{"compound": "Ir4Co3Ni3", "space_group": "Pmmn", "system": "2/2 superlattice", "method": "DFT (PBEsol)", "mean density of states in a window of roughly ±0.4 eV centred on E_F [states/eV per atom]": 1.399, "spin polarisation of the electronic states near the Fermi level [%]": -13.78, "maximum site-projected spin moment [μB]": 1.498}
{"compound": "ordered Hf0.5Ti0.5Nb2", "space_group": "Amm2", "system": "1/1 superlattice", "method": "BEEF-vdW", "mean density of states in a window of roughly ±0.4 eV centred on E_F [states/eV per atom]": 1.465}